First-principles data

[r²SCAN] NbSi2 (P6222), O at an interstitial site (O_i), p(H2O) = p(H2) = 1 bar, assuming no compound formation (remark: not checked against measurements): log10 of the solubility in O atoms per host atom (100 °C) = -28.0, log10 of the solubility in O atoms per host atom (400 °C) = -16.5, log10 of the solubility in O atoms per host atom (800 °C) = -11.0